Calculated properties

Q: What does HSE give for Ta4AlB10 (space group P6/mmm)?
A: The N(E) within ~0.4 eV of E_F is 0.211 states/eV per atom.

Task: estimate the MACE-MPA-0 (machine-learned potential) result for Ti4In5AgAl6 (space group Fmmm).
Answer: polycrystalline shear wave velocity 2.749 km s⁻¹ and θ_D from elastic constants 348.6 K